formula & system & method & remark & ¹⁷O quadrupole coupling constant (C_Q) [MHz] \\
\hline
amorphous form of InGaZnO$_4$ & O atom (bonded to 2 In, 1 Ga and 1 Zn at 1.88 to 2.23 Å), sample 2, generated by quenching, no defect introduced & r2SCAN with semicore states & such values missed their lab check; a learned potential made the glass & -2.20 \\